Calculated properties

## GeSe<sub>2</sub> in non-crystalline form, reaction Ge-Se + H2O → Ge-OH + H-Se of one molecule with one Ge-Se bond, site selected as typical, Ge–Se distance 2.36 Å, first shell of 4 Se for the attacked Ge and 2 Ge for the leaving Se, Ge–Se–Ge = 95°
r²SCAN+rVV10 results
remark: a learned potential made the glass; other bonds change too
ZPE correction to the reaction energy (from the gas-phase molecule and pristine glass): -0.02 eV

## TiO<sub>2</sub> in non-crystalline form, reaction Ti-O + CH3OH → Ti-OCH3 + H-O of one molecule with one Ti-O bond, one representative bond, d(Ti–O) = 1.96 Å, forming ∠Ti–O–Ti = 99° and 102°, attacked Ti bound to 6 O, leaving O to 3 Ti
r²SCAN+rVV10 results
remark: a learned potential made the glass; other bonds change too; the attacked bond doesn't fully break
ZPE correction to the reaction energy (from the gas-phase molecule and pristine glass): 0.14 eV

## clean GaAs(001)-c(4×4)β, reaction Sb(CH3)3(g) → Sb(CH3)2* + CH3* (dissociative adsorption) at the two atoms of one dimer (bare As and bare As), the dimer is the middle one of its block, 1.28 nm² cell
r²SCAN+rVV10 results
remark: one fragment hasn't reached its own site; other bonds change too
ΔZPE of reaction (separated reactants → product): 0.05 eV

## α-cristobalite SiO<sub>2</sub>(101) at a hydroxyl coverage of 4.9 nm⁻² (one OH per silanol Si), reaction Al-O-H* + SiMe3(NMe2) → Al-O-SiMe3* + HNMe2 (next cycle's ligand exchange; following O-H* + AlMe3 → O-AlMe2* + CH4 and then O-AlMe2* + H2O → O-AlMe(OH)* + CH4 and then O-AlMe(OH)* + H2O → O-Al(OH)2* + CH4; the grafted Al is bonded to one O and one OH of the surface), in-plane supercell area of 1.63 nm²
r²SCAN+rVV10 results
remark: the starting surface has a lower form
reaction zero-point energy change ΔZPE (infinitely separated reactants to infinitely separated products): 0.06 eV

## β-ZrF4(100), ligand transfer F* + CH3COOH → CH3COO* + HF, which hands CH3COO to a top Zr atom (originally bonded to 6 F), 1.54 nm² cell
r²SCAN+rVV10 results
remark: the product has a lower form
zero-point correction to ΔE<sub>r</sub>, non-interacting reactants to non-interacting products: -0.06 eV

## unpassivated clean GaSb(110) surface, reaction As(CH3)3(g) → As(CH3)2* + CH3* (dissociative adsorption; As(CH3)2 goes to the Sb atom and CH3 to the Ga atom) at two bonded surface atoms (bare Ga and bare Sb), A = 1.58 nm² per surface cell
r²SCAN+rVV10 results
remark: one fragment hasn't reached its own site; other bonds change too
ΔZPE of reaction (separated reactants → product): -0.01 eV

## clean Co(0001), reaction WF6 → WF5* + F* (dissociative adsorption), A = 0.84 nm² per surface cell
r²SCAN+rVV10 results
ΔZPE of reaction (separated reactants → product): -0.01 eV

## SrTiO<sub>3</sub> in non-crystalline form, reaction Sr-O + HF → Sr-F + H-O of one molecule with one Sr-O bond, for cleavage of one typical Sr–O bond of length 2.66 Å, Sr center bound to 6 O, departing O bound to 1 Ti and 3 Sr, angles at O of 96°, 98° and 107° to the bond
r²SCAN+rVV10 results
remark: a learned potential made the glass; other bonds change too; the molecule falls apart with no barrier
ZPE correction to the reaction energy (from the gas-phase molecule and pristine glass): 0.08 eV

## otherwise clean germanium (001)-(2×1) surface, reaction SiH3* → SiH2* + H* (decomposition of an adsorbed fragment; the group's H moves to a surface Ge atom that is three or more bonds from its site, and its Si atom bonds to a surface Ge atom that is two bonds from its site) at the two atoms of one dimer (Ge-SiH3 and Sn-H), A = 2.56 nm² per surface cell
r²SCAN+rVV10 results
remark: a bare dimer is flat rather than buckled in some state
ZPE correction to the reaction energy: -0.01 eV

## clean GaN(10-10), etch step F2(g) → 2 F (each on 1 Ga) (F2 breaking its F-F bond), simulation cell of 0.99 nm²
r²SCAN+rVV10 results
ΔZPE of reaction, from isolated reactants to product: 0.03 eV

## Nb<sub>2</sub>O<sub>5</sub> in non-crystalline form, reaction Nb-O + H2S → Nb-SH + H-O of one molecule with one Nb-O bond, site selected for a low-lying product state, Nb–O distance 1.83 Å, first shell of 5 O for the attacked Nb and 2 Nb for the leaving O, Nb–O–Nb = 109°
r²SCAN+rVV10 results
remark: a learned potential made the glass; other bonds change too; the attacked bond doesn't fully break
ZPE correction to the reaction energy (from the gas-phase molecule and pristine glass): 0.16 eV

## bixbyite-phase Y<sub>2</sub>O<sub>3</sub>(111) with a hydroxyl coverage of 3.1 bridging OH per nm², reaction OH* + MeOH → OMe* + H2O (surface group's replacement), in-plane supercell area of 1.94 nm²
r²SCAN+rVV10 results
remark: the product isn't quite the equation's
reaction zero-point energy change ΔZPE (infinitely separated reactants to infinitely separated products): -0.08 eV

## Si(110), with one H on each top Si atom, etch step (*Si)(*SiH)2Si(OH) + H2O2(g) → (*Si)(*SiH)Si(OH)2 + *SiH(OH) (H2O2 breaking the Si-Si chain bond), 1.25 nm² cell
r²SCAN+rVV10 results
ΔZPE of reaction, from isolated reactants to product: 0.10 eV

## CaMgSi<sub>2</sub>O<sub>6</sub> in non-crystalline form, reaction Si-O + HF → Si-F + H-O of one molecule with one Si-O bond, at one 1.6 Å bond picked as typical, with the attacked Si bonded to 4 O, and the leaving O to 1 Si, 1 Mg and 1 Ca at angles of 118° and 144° to the bond
r²SCAN+rVV10 results
remark: a learned potential made the glass; other bonds change too; the molecule splits at another bond first
ZPE correction to the reaction energy (from the gas-phase molecule and pristine glass): 0.12 eV

## HfSiO<sub>4</sub> in non-crystalline form, reaction Si-O + HCl → Si-Cl + H-O of one molecule with one Si-O bond, site selected as typical, Si–O distance 1.62 Å, first shell of 4 O for the attacked Si and 2 Si for the leaving O, Si–O–Si = 138°
r²SCAN+rVV10 results
remark: a learned potential made the glass; other bonds change too; the attacked bond doesn't fully break
ZPE correction to the reaction energy (from the gas-phase molecule and pristine glass): 0.14 eV

## pristine InP(110) surface, etch step *PH2 + *PH → *P + PH3(g) (PH3 forming from PH2 and a neighbouring PH; once the site has reacted with 3 HCl), surface area of 1.47 nm² per cell
r²SCAN+rVV10 results
remark: the initial surface may have a lower form; the reference surface relaxed to a lower form
ZPE correction to the reaction energy toward the non-interacting products: -0.06 eV

## bare Ni(111), etch step Cl2(g) → 2 Cl (each on 3 Ni) (Cl2 breaking its Cl-Cl bond), 0.83 nm² cell
r²SCAN+rVV10 results
ΔZPE of reaction (separated reactants → product): 0.03 eV

## RuAl(110) with 1.0 fluorine atoms per square nanometre on the terrace, etch step *RuF + *F → RuF2(g) (the Ru is an adatom, and takes F from the terrace), surface area of 1.00 nm² per cell
r²SCAN+rVV10 results
remark: r2SCAN+rVV10's magnetism here may be an artefact; the open-shell product is less sure
ZPE correction to the reaction energy toward the non-interacting products: -0.04 eV

## amorphous Si<sub>2</sub>N<sub>2</sub>O with NH<sub>2</sub>, OH and NH surface densities of 1.7, 3.4 and 3.4 nm⁻², respectively, etch step (*O)2Si(OH)2 + H2O(g) + H2O(g) → (*O)Si(OH)3 + *OH + H2O(g) (H2O breaking the Si-O back bond, with a second H2O as the proton's relay; once the site has reacted with 1 H2O), scission of the 1.65 Å bond at the Si with starting Si-O bonds of 1.61, 1.62, 1.64 and 1.65 Å, in-plane cell area 1.18 nm²
r²SCAN+rVV10 results
remark: its edge-sharing tetrahedra may be unusually reactive; one patch of a glass that a learned potential made; one site of one small amorphous model; the reference surface relaxed to a lower form; the surface is metastable, as it has a lower form
ZPVE term in ΔE<sub>r</sub> (sep. reactants → sep. products): 0.08 eV

## bare monoclinic ZrO2(001), etch step Cl2(g) → Cl (on 1 O and 2 Zr) + Cl (on 1 Zr) (Cl2 breaking its Cl-Cl bond), 1.07 nm² cell
r²SCAN+rVV10 results
remark: the molecule's bond ends only stretched, and its full parting wasn't followed; the surface is metastable, as it has a lower form
ΔZPE of reaction, from isolated reactants to product: 0.03 eV

## InGaZnO<sub>4</sub> in non-crystalline form, reaction In-O + H2S → In-SH + H-O of one molecule with one In-O bond, at one 2.23 Å bond picked for a low transition state, with the attacked In bonded to 6 O, and the leaving O to 1 Ga, 2 Zn and 1 In at angles of 95°, 123° and 126° to the bond
r²SCAN+rVV10 results
remark: a learned potential made the glass; other bonds change too; the molecule falls apart with no barrier
ZPE correction to the reaction energy (from the gas-phase molecule and pristine glass): 0.19 eV

## otherwise clean Si(001)-2×1, with its top layer of Ge, reaction AsH* → As* + H* (decomposition of an adsorbed fragment; the group's H moves to a surface Ge atom that is two bonds from its site) bridging the two atoms of one dimer (Ge and Ge), 2.36 nm² cell
r²SCAN+rVV10 results
remark: the path was followed in a higher electronic state
zero-point correction to the reaction energy: 0.00 eV